First-principles data

1. Sn4GeTe5 (I4), (100) surface, 14.7 Å film: DFT-HSE06 calculated smallest direct gap 0.927 eV
2. (10-11) Li2CaAg2P2 surface (R-3m), 10.9 Å film: PET-OMat-S (machine-learned potential) surface energy 0.87 J/m²
3. Pb7S2Se2Te3 (C2/m): SCAN+rVV10 calculated widest gap near the Fermi level 0.678 eV, calculated gap between filled and empty levels 0.678 eV
4. Pt4Pd3 (Immm): DFT-r2SCAN density of states within about 0.4 eV of the Fermi level 1.548 states/eV per atom
5. Ni4Cu4Zn (I4/mmm): DFT-r2SCAN lattice constant a 7.469 Å, lattice constant c 3.575 Å
6. (100) IrAu2Zn5 surface (I4/mmm), 8.0 Å film: DFT-PBEsol calculated band gap 0.00 eV
7. Ni2Cu13 (P-1): MEAM (force field) shear modulus (Hill average) 56.22 GPa, Young's modulus (Hill average) 149.7 GPa, Poisson's ratio (Hill average) 0.332, longitudinal speed of sound in a polycrystal 4.994 km/s, transverse speed of sound in a polycrystal 2.507 km/s, elastic Debye temperature 369.0 K
8. Sr2PdAg (P21/m): DFT-r2SCAN formation energy -0.47 eV per atom
9. CdSn2S3 (Imm2): DFT (LDA) calculated band gap 0.00 eV
10. Hf3MnN (Cmcm), neutral missing Mn atom (VMn), 30-atom cell, from the pure elements: MACE-MPA-0 (machine-learned potential) formation energy 1.10 eV
11. InAl3O6 (Cm): DFT (LDA) (remark: doubtful: it includes the strain energy of another functional's geometry) formation energy -2.90 eV per atom
12. Ta3VN4 (P-6m2), neutral Ta on the vanadium site (Ta_{V}), 32-atom cell: DFT-PBEsol calculated gap between filled and empty levels 0.000 eV